Compound & System & Method & Remark & Result \\
\hline
N vacancy close to the GaN(1-100)/SiO2 interface & GaN side of interface 1, depth 1.7 Å, 4 Ga first neighbours & r²SCAN & one site in one model; one charge is only metastable; the defect moves or rebonds away from this site; its rebonding leaves an atom further out short of a bond; the same calculation in HSE06 missed its lab check & transition level above valence band of GaN (+2/+1) -0.24 eV \\
nitrogen-vacancy–fluorine complex near the interface of Al2O3-capped GaN(0001) & depth 0.9 Å in the GaN, N-polar (000-1) face against Al2O3, interface 2 & HSE & one site in one model; this method missed its lab check & transition level above valence band of GaN (+2/0) 2.72 eV \\
N vacancy near the interface of Si3N4 on the polar faces of GaN & interface 2, GaN (000-1) (N face)/amorphous Si3N4, d = 3.7 Å into the Si3N4, site bonded to 3 Si atoms & TASK & one site in one model; includes a wider rearrangement of the stack; the carrier is trapped on other atoms nearby; not converged with the cell's size; the same calculation in HSE06 missed its lab check & transition level above valence band of GaN (+1/0) 1.30 eV; transition level above valence band of GaN (0/-1) 1.24 eV \\
N vacancy close to the GaN(0001)/HfO2 interface & d = 1.5 Å from interface 1 into GaN, (0001) Ga-face of GaN abutting HfO2, NN: 4 Ga & TASK & one site in one model; a metastable level in HSE06; the same calculation in HSE06 missed its lab check & transition level above valence band of GaN (0/-1) 2.18 eV \\
Al vacancy near the pseudomorphic Al0.5Ga0.5N/GaN(0001) interface & 1.0 Å into Al0.5Ga0.5N from interface 2, N-face GaN (000-1) / Al0.5Ga0.5N, 4-fold N coordination & HISS & one site in one model; the same calculation in HSE06 missed its lab check & transition level above valence band of GaN (0/-1) 1.54 eV; transition level above valence band of GaN (-1/-2) 2.15 eV; transition level above valence band of GaN (-2/-3) 2.55 eV \\
N vacancy with added 2 H near the interface of pseudomorphic Al0.25Ga0.75N on GaN(0001) & 1.0 Å into the Al0.25Ga0.75N from interface 1, the Ga face, (0001), of GaN against Al0.25Ga0.75N & TASK & one site in one model; the same calculation in HSE06 missed its lab check & transition level above valence band of GaN (+3/+1) 0.47 eV; transition level above valence band of GaN (+1/-1) 2.95 eV \\
interstitial hydrogen close to the interface between Al2SiO5 and GaN(0001) & 2.8 Å into amorphous Al2SiO5 from interface 2, N face (000-1) of GaN against Al2SiO5, bonded to 1 O at charge +1 and to 1 Al at charge -1 & HSE & one site in one model; one charge is only metastable; this method missed its lab check & transition level above valence band of GaN (+1/0) 4.80 eV; transition level below conduction band of GaN (+1/0) -1.58 eV; transition level above valence band of amorphous Al2SiO5 (+1/0) 5.70 eV; transition level below conduction band of amorphous Al2SiO5 (+1/0) 0.01 eV \\